formula	space group	case	theory	remark	formation enthalpy [eV/atom]
Al3Si5N9O	Pbcm	-	optB88-vdW	doubtful: it includes the strain energy of another functional's geometry	-1.25
Sc3MoHf3N8	R-3m	-	DFT-PBEsol	-	-1.74
Co4Pd3Ni3	P3m1	-	DFT-r2SCAN	doubtful: it includes the strain energy of another functional's geometry	0.08
SrV2MoO8	C2/m	-	DFT-PBEsol	doubtful: it relaxed to a cell whose proportions differ from the given one's by over 8%	-2.48
MnNbS4	P2/m	-	HSE06+D3(BJ)	doubtful: it includes the strain energy of another functional's geometry	-0.91
NiCuGaAl	F-43m	-	PET-OMat-S (machine-learned potential)	-	-0.31
AgGaSeTe	R3m	-	PET-OMat-S (machine-learned potential)	doubtful: it includes the strain energy of another functional's geometry	-0.02
ordered Mo0.5W0.5C	P-6m2	-	DFT-r2SCAN	-	-0.22
HfNb3O6	R-3	-	DFT-r2SCAN	-	-2.97
Hg2Cd4S2Te3Se	Cm	-	DFT (LDA)	doubtful: it includes the strain energy of another functional's geometry	-0.34
RbAgBr3	I4/m	-	MS-PBEl	doubtful: it includes the strain energy of another functional's geometry	-0.89
In3Ga4P6As	Cm	-	optB88-vdW	doubtful: it includes the strain energy of another functional's geometry	-0.29
PuNi3	Pm-3m	-	DFT-r2SCAN	doubtful	-0.09
PbMgS2	I-42d	-	DFT-r2SCAN	-	-1.01
ordered Ba0.5Sr0.5O	P4/mmm	-	RPA@r²SCAN	-	-2.87
HfZn	P4/nmm	-	DFT-PBEsol	-	-0.16
Al2Ge2O7	C2/c	-	DFT-r2SCAN	-	-2.52
Na2InGaSe4	Amm2	-	MACE-MPA-0 (machine-learned potential)	-	-0.81
CsRbIn2Br4	C2	ordered, space group C2, 67% unlike pairs	DFT-PBEsol	-	-1.28
CaRh3Ge2	P6/mmm	-	PET-MAD-S 1.6 (machine-learned potential)	-	-0.76
LaTiAl2O6	P-3m1	-	DFT (LDA)	doubtful: it includes the strain energy of another functional's geometry	-3.17
NiGa2	P4/mmm	-	optB88-vdW	-	-0.18
Cd6Si2NF	Fm-3m	-	PET-MAD-S 1.6 (machine-learned potential)	-	0.25
MgCdSe2	P3m1	-	PET-OMAD-S (machine-learned potential)	-	-0.89